Calculated properties

compound, case, theory, remark, result
MgF2(110), "ligand transfer F* + B(CH3)3 → CH3* + BF(CH3)2, which hands CH3 to a top Mg atom (originally bonded to 5 F), 1.58 nm² cell", RPBE//r²SCAN+rVV10, r2SCAN+rVV10 missed its lab check on barriers; a lower path may exist, "energy barrier from the adsorbed state 2.19 eV; relative energy of the transition state, with the separated reactants as zero 2.41 eV; backward barrier from the adsorbed product state 0.26 eV"
α-cristobalite SiO2(101) with 4.9 single silanols per nm², "reaction O-B(OEt)2* + H2O → O-B(OH)(OEt)* + EtOH (co-reactant's ligand exchange; following O-H* + B(OEt)3 → O-B(OEt)2* + EtOH; the grafted B is bonded to one O of the surface), 1.63 nm² cell", HSE06-D3(BJ)//r²SCAN+rVV10 with a ωB97M-V cluster correction, r2SCAN+rVV10 missed its lab check on barriers, "reaction barrier with respect to the adsorbed initial state 0.93 eV; energy of the activated complex with the isolated reactants taken as zero 0.21 eV; backward activation energy from the adsorbed product complex 0.75 eV; overall barrier height including desorption, max(Ej − Ei) over all states i and later states j 1.04 eV"
bare TiN(100) facet, "reaction Ta(NtBu)(NEt2)3 → Ta(NtBu)(NEt2)2* + NEt2* (dissociative adsorption), lateral cell area of 1.16 nm²", RPBE//r²SCAN+rVV10, r2SCAN+rVV10 missed its lab check on barriers; crowded by its periodic images, energy barrier measured from the adsorbed state 1.22 eV; ΔE‡ measured from the infinitely separated reactants 3.67 eV; reverse activation barrier Ea(rev) 0.89 eV; energetic span of the reaction path (largest rise from any state to a later one) 3.67 eV
"hydroxylated monoclinic HfO2(-111), with 2.3 terminal OH and 2.3 bridging OH per nm²", "reaction O-H* + AlHMe2 → O-AlMe2* + H2 (first ligand exchange), 1.31 nm² cell", RPBE//r²SCAN+rVV10, r2SCAN+rVV10 missed its lab check on barriers, reaction barrier with respect to the adsorbed initial state 0.62 eV; energy of the activated complex with the isolated reactants taken as zero -0.51 eV; backward activation energy from the adsorbed product complex 1.54 eV
otherwise H-terminated Si(111), "reaction Br* + H* → HBr(g) (recombinative desorption) at two neighbouring top atoms (Si-Br and Si-H), lateral cell size 1.15 nm²", r²SCAN+rVV10, this method missed its lab check on barriers; the products lie above the transition state; the saddle covers only part of the step, "activation energy 2.99 eV; overall barrier height including desorption, max(Ej − Ei) over all states i and later states j 3.29 eV"
Ge(100)-(2×1) passivated with one Br per dimer atom (two per dimer), "etch step (*Ge)2(*GeBr)GeBr + Br(g) → Ge-Br-Ge, with the radical bridging the two atoms whose bond has parted (Br• breaking the Ge-Ge dimer bond), A = 1.28 nm² per surface cell", rev-vdW-DF2//r²SCAN+rVV10, r2SCAN+rVV10 missed its lab check on barriers; a barrierless path may exist; semilocal DFT tends to lower or remove radicals' barriers; the saddle may be that of another motion, "ETS − EIS 0.10 eV; ETS − E_intermediate for the reverse step 0.64 eV; effective barrier, defined as the largest rise from any state to a later state 0.10 eV"
hydroxylated alpha-Al2O3(0001) (5.1 terminal and 5.1 bridging OH per nm²), "reaction O-H* + SiH3(NiPr2) → O-SiH3* + HNiPr2 (first ligand exchange), lateral cell area of 1.37 nm²", r²SCAN+rVV10, this method missed its lab check on barriers, "energy barrier measured from the adsorbed state 0.77 eV; ΔE‡ measured from the infinitely separated reactants 0.02 eV; backward barrier from the adsorbed products 1.48 eV; energetic span δE, max(Ej − Ei) with state j after state i, desorption included 0.77 eV"
(0001)-oriented β-Si3N4 covered by OH and NH species at respective areal densities of 6.0 and 6.0 per nm², "etch step (*N)Si(OH)3 + H2O(g) + H2O(g) → *NH + H2O(g) + Si(OH)4(g) (H2O breaking the last Si-N back bond, with a second H2O as the proton's relay; once the site has reacted with 2 H2O), 1.50 nm² slab model", rev-vdW-DF2//r²SCAN+rVV10, "r2SCAN+rVV10 missed its lab check on barriers; a higher saddle may lie on the way; the reference surface relaxed to a lower form; the surface is metastable, as it has a lower form", activation energy Ea with respect to the adsorbed reactant state 1.79 eV; transition-state energy minus the sum of the isolated reactant energies 0.65 eV; backward barrier from the surface-bound products 2.10 eV
"GaN(0001), with NH2 on three in four of the top Ga atoms and NH3 on the rest", "etch step *Ga + *NH2 + HF(g) + H2O(g) → *Ga-F + H2O(g) + NH3(g) (HF turning NH2 into NH3, with H2O as the proton's relay), 1.05 nm² cell", ωB97M-V//r²SCAN+rVV10, not checked against measurements; the polar slab has an unscreened field, "E_act relative to an intermediate state 1.40 eV; relative energy of the transition state, with the separated reactants as zero 0.18 eV; ETS − E_intermediate for the reverse step 0.83 eV"
bixbyite Y2O3(111) after fluorination to 3.1 bridging F atoms per nm², "etch step *YF + HF(g) → *YF-F + H (on 1 O), where F is shared with Y and Y (HF splitting its H-F bond), at a site with one Y that starts bonded to O at 2.21, O at 2.27, O at 2.30, O at 2.32, O at 2.34 and F at 2.40 Å, 1.94 nm² cell", r²SCAN+rVV10, not checked against measurements; no saddle was found, reaction barrier relative to the initial structure of the pathway 0.00 eV
hexacoordinate site on the (100) face of ScF3, "ligand transfer F* + AlCl(CH3)2 → CH3* + AlFCl(CH3), which hands CH3 to a top Sc atom (originally bonded to 6 F), A = 1.62 nm² per surface cell", ωB97M-V//r²SCAN+rVV10, r2SCAN+rVV10 missed its lab check on barriers; a higher saddle may lie on the way, "ETS − EIS 0.65 eV; relative energy of the transition state, with the separated reactants as zero -1.67 eV; reverse barrier (from the adsorbed state) 0.69 eV"
Nb2O5 glass, "reaction Nb-O + CH3OH → Nb-OCH3 + H-O of one molecule with one Nb-O bond, bond with the minimum transition-state energy among those sampled", r²SCAN+rVV10, "barely checked against measurements; a learned potential made the glass; probably about 0.2 eV too low, to judge by coupled cluster on molecules; the search is unsure in glasses with a metal; the attacked bond doesn't fully break", activation barrier ΔE‡ referenced to the molecule's most stable precursor state at the bond 0.28 eV